DFT results

Crystal & Symmetry & Theory & Result \\
\hline
CaMg2N2 & P-3m1, No. 164 & DFT (PBE) & ρ_calc 2.89 g/cm^3; energy relative to competing phases -34 meV per atom; atomisation energy per atom 3.88 eV/atom \\
BiCdO2Cl & P21/m, No. 11 & HSE06+D3 & calculated direct band gap 4.31 eV; calculated band-gap energy (incl. SOC) 4.09 eV; ρ_calc 7.09 g/cm^3; energy relative to competing phases -17 meV per atom \\
VSiO3(PO4) & P1, No. 1 & r²SCAN+U & formation energy -2.5 eV/atom \\
OsVF8 & P2/c, No. 13 & r²SCAN+U & V/N 13 A^3/atom \\